Calculated properties

According to HSE06 on r²SCAN geometries, an In atom (neighbours O at 2.02, 2.10, 2.13, 2.14 and 2.40 Å; nearest metal Zn at 2.90 Å; 2.48 Å from the defect) at an O vacancy (charge +1; the missing O was bonded to 2 In and 1 Zn; nearest metals Zn at 1.9 Å, In at 2.2 Å, In at 2.5 Å, Zn at 2.8 Å and Zn at 3.1 Å) in InGaZnO4 quenched into the amorphous state at 270 K ps⁻¹ (remark: a learned potential made the glass; this form is never the stable one in HSE06) has a s contribution to the local spin moment in the PAW sphere of 0.002 electrons, a p-electron spin moment of the atom within its PAW sphere of 0.000 electrons and a d spin density integrated over the atom's PAW sphere of 0.000 electrons.
At the r²SCAN+rVV10 level, Al_Hf–V_O complex at the 180° (100) domain wall in orthorhombic Pca2_1 Hf0.5Zr0.5O2 (wall retaining the tetragonal pattern and polar-layer alignment, layer-by-layer cation order along [001], q = +1, defect at reduced coordinates (0, 0, 0) and (0.25, -0.25, -0.25) of the nonpolar parent structure, 3-fold oxygen site, 51 Å² of wall per defect) shows a minimum Al bond length at the lowest-energy domain-wall site of 1.84 Å, a QB(Al), lowest-energy site at the wall of 2.58 e, a shortest Al bond length in the preferred domain of 1.83 Å and a Bader charge of Al in its preferred domain of 2.58 e.
According to ωB97M(2) with measured sublimation enthalpies and rev-vdW-DF2's formation energy of the solid, the net deposition reaction RuF5 (g) + 9⁄2 SiHCl3 (g) -> RuSi (s) + 9⁄4 SiCl4 (g) + 5⁄4 SiF4 (g) + 9⁄2 HCl (g) (remark: the same calculation in ωB97M-V missed its lab check) has a heat of reaction at 298 K (ΔH) of -9.92 eV.
According to DFT-PBEsol, ZrB2 (P6/mmm) (AlB2-type structure, in shear on (10-11) along [-12-10], other stresses relaxed) has a shear stress (true) at 31.5% applied shear strain of 7.68 GPa.
At the PBEsol + Landauer transport level, the Σ7 (321)[-111] symmetric tilt grain boundary in CsCl-type IrAl (remark: the same calculation in r2SCAN missed its lab check on pure metals' clean boundaries) shows an ASR (area-specific resistance) of 5.70 fΩ m², a mean electron reflectance of 65.1 % and a Landauer conductance per unit area of 0.1142 ×10¹⁵ S/m².
At the PBEsol on HSE06 geometries level, the Si_In–O_i center in bixbyite In2O3 (#206) (charge +2, spin 1/2, on the In site with 6 O at a mean 2.19 Å, about C1 symmetry, nucleus: In with 6 O at 2.10 to 2.31 Å, 3.22 Å from the atom with the most spin) (remark: the isotropic part lacks core polarization) shows a ¹¹⁵In isotropic hyperfine constant of -24.5 MHz and a ¹¹⁵In anisotropic HF coupling A_aniso (A∥ = A_iso + 2A_aniso) of 2.40 MHz.
At the HSE06 on r²SCAN+rVV10 geometries level, zinc blende AlN with Mg on 12.5% of the cation sites and Sn on 12.5% of the cation sites (stress-free, one quasi-random Al36Mg6Sn6N48 cell) (remark: this method missed its lab check) shows a theoretical band gap (counting any defect levels) of 3.2 eV.
At the optB86b-vdW on r²SCAN geometries level, Pd dissolved in orthorhombic NiSi (#62) (rich limits from the elemental reference phases or the onset of spontaneous vacancy formation, neglecting secondary compound phases) (remark: not checked against measurements) shows a Ni-rich equilibrium activation enthalpy of interstitial diffusion, with its most stable site as the zero of energy of 3.09 eV and a Si-rich equilibrium activation enthalpy of interstitial diffusion, with its most stable site as the zero of energy of 3.99 eV.